Computed values

compound & space group & system & theory & remark & result \\
\hline
ordered Mg0.5Hg0.5Se0.5Te0.5 & No. 160 & - & PBEsol & - & E_f -0.60 eV atom⁻¹ \\
ZrSnSe2Te2 & - & sheet, +1.2% uniaxial strain along a shortest lattice vector & PBEsol & - & σ2D (uniaxial, tensile positive) 0.594 N/m \\
cubic antiperovskite lithium oxychloride & - & (111) plane strained biaxially by +0.75% & HSE06 & - & calculated direct band gap 6.432 eV \\
Cs2HgSe & Fm-3m & - & PBE+D3(BJ) & doubtful & hole conductivity effective mass (directional harmonic mean) 0.977 m0 \\
Al3As2Sb & No. 156 & +2.25% shear, axes [11-20] and [1-100] & PBE & - & E(ε) − E(0) 1.547 meV/atom; shear stress τ 0.855 GPa \\
Mn3Fe5 & Cmm2 & at 12 GPa & PBEsol & - & mean atomic volume 10.2 Å^3/atom \\
OPb3Sn & No. 221 & - & PBEsol & - & crystal density 10.05 g cm⁻³; mean nearest-neighbour distance 2.707 Å; unit cell dimension a 4.999 Å; ⟨d⟩ from the Pb site to its 2 NNs 2.500 Å \\
ordered In0.5Ga0.5AlO3 & No. 146 & uniaxial [0001] strain of -1.6% & HSE06@PBE & - & calculated direct band gap 4.771 eV \\